YGaAlN₃ (#44), +0.8% biaxial strain in the (001) plane by DFT (PBEsol) -> lattice constant a 3.100 Å, lattice constant b 4.623 Å, lattice constant c 9.205 Å, density 5.730 g/cm³, mean distance to the nearest neighbour 2.091 Å, shortest distance from Y to its first shell of neighbours 2.305 Å
Au₃In₄Sn₂ (#164), P-3m1 order with 33% unlike pairs by PET-OMat-S (machine-learned potential) -> energy relative to the P3m1 order -4.966 meV/atom
K2PdCl4 (P4/mmm) by DFT (r2SCAN) -> lowest optical phonon at the zone centre (negative if imaginary) 88.79 cm⁻¹
Sc₃InN₄ (#215), -1% biaxial strain in the (111) plane by mBJ -> mean electron mass 0.38 electron masses
rock-salt sodium fluoride (#225) by DFT-LDA -> energy of formation -2.99 eV per atom [experiment: formation enthalpy -571 kJ/mol (298 K)]
Ag4Cu3Al (Pmm2), +1% biaxial strain in the (100) plane by DFT-LDA -> volume 14.3 Å³ per atom
Pb₂SSe, sheet by DFT-LDA -> ionization potential 4.53 eV
RuBC (P63mc) by optB86b-vdW (remark: doubtful: it includes the strain energy of another functional's geometry) -> energy of formation 0.24 eV per atom
SrPbHf₂O₆ (#123) by DFT (PBEsol) -> elastic constant C33 365.9 GPa, elastic constant C44 77.31 GPa, Poisson's ratio (Hill average) 0.267, longitudinal speed of sound in a polycrystal 5.867 km/s, transverse speed of sound in a polycrystal 3.308 km/s, elastic Debye temperature 456.9 K
Sn₂PbSi (#115), on the lattice of Sn2GeSi by DFT (r2SCAN) -> density of states within about 0.2 eV of the Fermi level 0.051 states/eV per atom
SrPbLa₄O₈ (#38) by hybrid DFT (HSE06) -> calculated smallest direct gap 4.511 eV
LiAgCO3 (Cc) by PBE+D3(BJ) (remark: doubtful) -> hole mass (harmonic mean over directions) 2.048 m_e